Simulation summary

Calculations on Ge1 Li1 Rh2 (Fm3̄m) with r²SCAN yield a calculated density of 9.42 g/cm^3, an E_hull (compound itself excluded from the hull) of -200 meV per atom, a cohesion energy of 4.76 eV/atom and a D(EF) of 0.25 per eV per atom.
With r²SCAN, we obtain for Ga2 Mg4 Sr1 (Cmmm) a calculated density of 3.24 g/cm^3, an E_hull (compound itself excluded from the hull) of 7 meV per atom, a cohesion energy of 2.32 eV/atom and a D(EF) of 0.40 per eV per atom.
With r²SCAN, we obtain for Fe1 Ge3 Mn2 (Cmmm) a calculated density of 7.14 g/cm^3, an E_hull (compound itself excluded from the hull) of 54 meV per atom, a cohesion energy of 3.87 eV/atom and a D(EF) of 0.38 per eV per atom.
Calculations on Bi2 O5 Sr2 (Pnma) with r²SCAN yield a calculated density of 6.55 g/cm^3, an E_hull (compound itself excluded from the hull) of -26 meV per atom and a cohesion energy of 4.61 eV/atom. Measurements on Bi2 O5 Sr2 (phase not stated) find a density of 6.628 g/cm³ (from XRD lattice parameters).
Calculations on Fe2Al3Si (P4mm) with r²SCAN yield a calculated density of 5.01 g/cm^3, an E_hull (compound itself excluded from the hull) of 7 meV per atom, a cohesion energy of 4.39 eV/atom and a D(EF) of 0.28 per eV per atom.
With r²SCAN+rVV10, we obtain for B12 O54 Rh1 S11 (P1) a calculated density of 2.91 g/cm^3, an E_hull (compound itself excluded from the hull) of 41 meV per atom and a cohesion energy of 5.16 eV/atom.
With GGA-PBEsol, we obtain for Al1 B6 Nb2 (P6/mmm) a calculated density of 5.74 g/cm^3, an E_hull (compound itself excluded from the hull) of 24 meV per atom and a D(EF) of 0.28 per eV per atom.
Calculations on InNbO4 (P2/c) with r²SCAN yield a calculated density of 6.22 g/cm^3, an E_hull (compound itself excluded from the hull) of -54 meV per atom and a cohesion energy of 5.88 eV/atom.